Simulation summary

* Zr₄As₃PTe₂Se₂ (space group No. 1): MACE-MPA-0 (machine-learned potential) bulk modulus 72 GPa
* ZrV₂NbN₄ (space group No. 123): PBEsol (remark: not the ground state) bulk modulus 280 GPa
* NbWRuC₃ (space group No. 38): PBEsol bulk modulus 357 GPa
* CrNi₃Zn₂ (space group No. 123): PBEsol bulk modulus 197 GPa
* Cd5ZnS4Te2 (space group Cm): PET-MAD-S 1.6+D3(BJ) (machine-learned potential) bulk modulus 55 GPa
* cassiterite (stannic oxide): PET-OMAD-S (machine-learned potential) bulk modulus 182 GPa [experiment: bulk modulus 205 GPa]
* MnPt₅ (space group No. 65): HSE06 bulk modulus 233 GPa
* titanium orthosilicate (space group No. 119): PBEsol bulk modulus 116 GPa
* NbMo (space group Imma): PET-OMAD-S (machine-learned potential) bulk modulus 201 GPa
* FePtNi (space group No. 107): r2SCAN bulk modulus 214 GPa
* YInS₂ (space group No. 166): PET-OMAD-S (machine-learned potential) bulk modulus 48 GPa
* CaScCu₂Ga₂ (space group No. 164): PBEsol bulk modulus 72 GPa
* Ti₃RuCd₂ (space group No. 123): PBEsol bulk modulus 127 GPa
* InGa₃Al₃N₇ (space group No. 160): PET-OMAD-S (machine-learned potential) bulk modulus 176 GPa
* Zn2Y2Cu2As3P (space group Cm): PET-MAD-S 1.6 (machine-learned potential) bulk modulus 82 GPa
* Pt₂B (space group No. 58): PET-MAD-S 1.6 (machine-learned potential) bulk modulus 213 GPa
* CdTa2O6 (space group Imm2): MACE-MPA-0 (machine-learned potential) bulk modulus 166 GPa
* Hf2CuGe (space group P4/mmm): MACE-MPA-0 (machine-learned potential) bulk modulus 122 GPa
* NaB₂NbO₆ (space group No. 148): PBEsol bulk modulus 57 GPa
* TiCoAl (space group No. 107): PBEsol bulk modulus 155 GPa
* Be₂CdZn₂Te₅ (space group No. 119): HSE06 bulk modulus 51 GPa
* WMoRu₃Ir₃ (space group No. 38): PET-OMAD-S (machine-learned potential) bulk modulus 326 GPa
* BaHgPH (space group No. 129): PBEsol bulk modulus 43 GPa
* Hg5S4Te (space group I-4): PET-OMat-S+D3(BJ) (machine-learned potential) bulk modulus 51 GPa